{"formula": "interstitial O near the interface of amorphous Al2O3 on amorphous SiO2", "case": "0.9 Å into the amorphous Al2O3 from interface 2, bonded to 4 Al at charge +2, bonded to 4 Al at charge -2", "xc": "TASK", "remark": "one site in one model; one charge is only metastable; the glass itself may hold the carrier; the defect moves or rebonds away from this site; not converged with the cell's size; the same calculation in HSE06 missed its lab check", "transition level above valence band of amorphous Al2O3 (+1/0) [eV]": -0.65}
{"formula": "interstitial hydrogen near the interface between amorphous Al2O3 and monolayer MoS2", "case": "0.3 Å into the monolayer MoS2 from interface 2, bonded to 1 O at charge +1, bonded to 1 S at charge -1", "xc": "HSE06+D3(BJ)", "remark": "one site in one model; one charge is only metastable; includes a wider rearrangement of the stack; its depth differs with its charge; this method missed its lab check", "transition level above valence band of amorphous Al2O3 (+1/-1) [eV]": 4.65, "transition level below conduction band of amorphous Al2O3 (+1/-1) [eV]": 0.79}
{"formula": "indium interstitial close to the amorphous Al2O3/amorphous InGaZn4O7 interface", "case": "0.7 Å into the amorphous InGaZn4O7 from interface 2, bonded to 5 O at charge +3, bonded to 5 O at charge +1", "xc": "HSE06", "remark": "one site in one model; one charge is only metastable; the glass itself may hold the carrier; includes a wider rearrangement of the stack; the defect moves or rebonds away from this site; not converged with the cell's size; this method missed its lab check", "transition level above valence band of amorphous Al2O3 (+3/+1) [eV]": 2.94, "transition level below conduction band of amorphous Al2O3 (+3/+1) [eV]": 2.50}
{"formula": "O-vacancy defect close to the Al2O3-on-InAs(001) interface (InAs termination: In)", "case": "4.5 Å into the amorphous Al2O3 from interface 2, the lower cation-terminated (001) face of InAs against Al2O3, at a site bonded to 3 Al", "xc": "HSE06", "remark": "one site in one model; one charge is only metastable; includes a wider rearrangement of the stack; a nearby site is lower; a lower state of another sort isn't counted; a lower structure may be missing; this method missed its lab check", "transition level above valence band of amorphous Al2O3 (+2/0) [eV]": 3.62, "transition level below conduction band of amorphous Al2O3 (+2/0) [eV]": 1.82}
{"formula": "interstitial H near the interface of Al2O3 on Ge(001)", "case": "7.0 Å into the Ge from interface 2, the lower (001) face of Ge against Al2O3, bonded to 2 Ge at charge +1, bonded to 1 Ge at charge -1", "xc": "HSE06", "remark": "one site in one model; a metastable level; this method missed its lab check", "transition level above valence band of amorphous Al2O3 (0/-1) [eV]": 2.34, "transition level below conduction band of amorphous Al2O3 (0/-1) [eV]": 3.10}
{"formula": "near-interfacial V_N in an amorphous Al2O3/Si3N4 bilayer, both layers amorphous", "case": "1.8 Å into the amorphous Si3N4 from interface 2, at a site bonded to 3 Si", "xc": "HSE06", "remark": "one site in one model; this method missed its lab check", "transition level above valence band of amorphous Al2O3 (0/-1) [eV]": 5.06, "transition level below conduction band of amorphous Al2O3 (0/-1) [eV]": 0.38}